First-principles data

- a free-standing (001) film of 4 cation layers cut from monoclinic (P21/c) ZrO2, bare: one-shot HSE06 on r2SCAN+rVV10 orbitals and geometries (remark: not checked against measurements; the k-mesh can miss a band edge) bulk-referenced electron affinity (average of the two surfaces) 3.06 eV
- free-standing (011) slab of monoclinic (P21/c) Hf0.5Zr0.5O2 with 10 cation layers, interleaved Hf and Zr atomic planes, adsorbate-free: one-shot HSE06 on r2SCAN+rVV10 orbitals and geometries (remark: not checked against measurements; the k-mesh can miss a band edge) bulk-referenced electron affinity (average of the two surfaces) 1.60 eV
- free-standing HfO2 slab (parent phase: tetragonal P42/nmc, orientation: (100), cation layers: 8), both surfaces with 2 × (2 F in place of one O) per 37 Å² cell each, indexed to a 3.6 Å × 3.6 Å × 5.2 Å cell: r2SCAN+rVV10 (remark: not checked against measurements; it may have no barrier to the lower form; only metastable; the k-mesh can miss a band edge) bulk-referenced electron affinity (average of the two surfaces) 4.80 eV